At the r2SCAN level, rhombohedral NaYOS (R-3m) shows a lowest Γ-point phonon frequency excluding acoustic modes (imaginary reported as negative) of 107.8 cm⁻¹.
According to PBEsol, cubic IrRh3 (Pm-3m) (under uniaxial strain of +3% in the [001] direction) has a lowest Γ-point phonon frequency excluding acoustic modes (imaginary reported as negative) of 143.7 cm⁻¹.
At the PBEsol level, trigonal Ti6O (P-31m) shows a lowest Γ-point phonon frequency excluding acoustic modes (imaginary reported as negative) of 145.6 cm⁻¹.
At the r2SCAN level, rhombohedral Pb3GeSi6 (R3m) (same cell size and shape as Sn3GeSi6) shows a lowest Γ-point phonon frequency excluding acoustic modes (imaginary reported as negative) of 28.29 cm⁻¹.
According to HSE06, BaSrMo2O8 (Pm) (-1.6% biaxial strain in the (100) plane) has a lowest Γ-point phonon frequency excluding acoustic modes (imaginary reported as negative) of 45.17 cm⁻¹.
At the SOGGA level, tetragonal InTi2LuC (P4/mmm) shows a lowest Γ-point phonon frequency excluding acoustic modes (imaginary reported as negative) of 103.7 cm⁻¹.
At the rVV10 level, cyclohexaselenium (selenium) (at a pressure of 4 GPa) shows a lowest Γ-point phonon frequency excluding acoustic modes (imaginary reported as negative) of 95.00 cm⁻¹.
According to r2SCAN, TiPtSi (F-43m) (at 2 GPa) has a lowest Γ-point phonon frequency excluding acoustic modes (imaginary reported as negative) of 262.1 cm⁻¹, a lattice thermal conductivity at 300 K, averaged over x, y and z of 31.40 W/m-K and an average lattice thermal conductivity of the isotopically pure crystal at 300 K of 32.93 W/m-K.
At the PET-MAD-S 1.6 (machine-learned potential) level, rhombohedral ordered AlP0.8Sb0.2 (R3m) shows a lowest Γ-point phonon frequency excluding acoustic modes (imaginary reported as negative) of 51.85 cm⁻¹.
According to HSE06, tetragonal InAuRa2O4 (P4/mmm) has a lowest Γ-point phonon frequency excluding acoustic modes (imaginary reported as negative) of 57.55 cm⁻¹.
At the PET-MAD-S 1.6 (machine-learned potential) level, rhombohedral ordered In0.5Al0.5Sb (R3m) shows a lowest Γ-point phonon frequency excluding acoustic modes (imaginary reported as negative) of 31.57 cm⁻¹.
According to r2SCAN, L12 Rh3Ta (under uniaxial strain of -3.6% in the [110] direction) has a lowest Γ-point phonon frequency excluding acoustic modes (imaginary reported as negative) of 121.7 cm⁻¹.
At the r2SCAN level, rhombohedral AlB4N5 (R3m) (at a pressure of 15 GPa) shows a lowest Γ-point phonon frequency excluding acoustic modes (imaginary reported as negative) of 179.9 cm⁻¹, a lattice thermal conductivity at 300 K, averaged over x, y and z of 253.8 W/m-K, a lattice thermal conductivity κ_⊥ (normal to c) at 300 K of 332.0 W/m-K and an average lattice thermal conductivity of the isotopically pure crystal at 300 K of 317.5 W/m-K.
According to PBEsol, RbLiCd3O4 (Cm) has a lowest Γ-point phonon frequency excluding acoustic modes (imaginary reported as negative) of 61.39 cm⁻¹.
According to r2SCAN, trigonal AlInBaGe2 (P3m1) has a lowest Γ-point phonon frequency excluding acoustic modes (imaginary reported as negative) of 53.20 cm⁻¹.
At the PBEsol level, orthorhombic NbTa2Na3O9 (Cmmm) shows a lowest Γ-point phonon frequency excluding acoustic modes (imaginary reported as negative) of -122.9 cm⁻¹, a mean high-frequency relative permittivity of 5.491 and a static refractive index n(0) averaged over directions of 2.343.
According to LDA, rhombohedral CuIr (R-3m) has a lowest Γ-point phonon frequency excluding acoustic modes (imaginary reported as negative) of 137.8 cm⁻¹.
At the PBEsol level, orthorhombic ordered Sn0.2Si0.8 (Imm2) shows a lowest Γ-point phonon frequency excluding acoustic modes (imaginary reported as negative) of 62.49 cm⁻¹, a lattice thermal conductivity at 300 K, averaged over x, y and z of 32.59 W/m-K and an average lattice thermal conductivity of the isotopically pure crystal at 300 K of 34.89 W/m-K.
At the PBEsol level, tetragonal PbGeP2 (I-42d) (same cell size and shape as CdGeP2) shows a lowest Γ-point phonon frequency excluding acoustic modes (imaginary reported as negative) of -104.0 cm⁻¹.
According to rev-vdW-DF2, MgRhCuSn (F-43m) has a lowest Γ-point phonon frequency excluding acoustic modes (imaginary reported as negative) of 101.0 cm⁻¹.
At the LDA level, hexagonal Ga2Zr (P6/mmm) (+1.5% shear deformation between [0001] and [11-20]) shows a lowest Γ-point phonon frequency excluding acoustic modes (imaginary reported as negative) of -26.35 cm⁻¹.
According to PBEsol, trigonal Zn2MgS3 (P3m1) (+0.5% (0001) biaxial strain) has a lowest Γ-point phonon frequency excluding acoustic modes (imaginary reported as negative) of 60.10 cm⁻¹.
According to AM05, hexagonal BeNaSb (P-6m2) has a lowest Γ-point phonon frequency excluding acoustic modes (imaginary reported as negative) of 103.0 cm⁻¹.
At the EAM (force field) level, orthorhombic Al5Cu (Pmmm) shows a lowest Γ-point phonon frequency excluding acoustic modes (imaginary reported as negative) of 81.00 cm⁻¹.
According to PBEsol, Ga5P4Sb (R3m) (at 3 GPa) has a lowest Γ-point phonon frequency excluding acoustic modes (imaginary reported as negative) of 37.24 cm⁻¹.
According to PBEsol, rhombohedral Y2CaP (R-3m) has a lowest Γ-point phonon frequency excluding acoustic modes (imaginary reported as negative) of 55.22 cm⁻¹, a basal-plane ρ_e-ph at 300 K of 49.35 uOhm cm, a phonon-limited resistivity along the c axis at 300 K of 93.58 uOhm cm, an EPC constant λ of 0.272 and an electronic mean free path ℓ at 300 K of 4.421 nm.
According to PET-MAD-S 1.6 (machine-learned potential), monoclinic GaAgCaTe3 (Cm) has a lowest Γ-point phonon frequency excluding acoustic modes (imaginary reported as negative) of 29.29 cm⁻¹.
According to HSE06, rhombohedral Al3CoTa2 (R-3m) has a lowest Γ-point phonon frequency excluding acoustic modes (imaginary reported as negative) of 112.0 cm⁻¹.
At the vdW-DF3-opt1 level, tetragonal B3N2P (I-4m2) shows a lowest Γ-point phonon frequency excluding acoustic modes (imaginary reported as negative) of 352.7 cm⁻¹.
At the HISS level, NiAs-type SnAu shows a lowest Γ-point phonon frequency excluding acoustic modes (imaginary reported as negative) of 52.41 cm⁻¹.
According to PET-MAD-S 1.6 (machine-learned potential), CsLiCdF6 (P312) has a lowest Γ-point phonon frequency excluding acoustic modes (imaginary reported as negative) of 59.84 cm⁻¹.
According to r2SCAN, Mn2Fe2PdPt (P2/m) (on the lattice of Mn2Fe2PdNi) has a lowest Γ-point phonon frequency excluding acoustic modes (imaginary reported as negative) of 92.81 cm⁻¹.